DFT results

Crystal, Case, Functional, Atomic p spin population ρ_p (PAW sphere) [electrons]
monoclinic HfO2, "(W_Hf + Vac_O) complex, charge +2, spin 1, on the O site with 3 Hf at a mean 2.08 Å, about C1 symmetry, nucleus: O with 1 W at 2.02 Å and 3 Hf at 2.19 to 2.32 Å, 2.02 Å from the atom with the most spin", HSE06, 0.025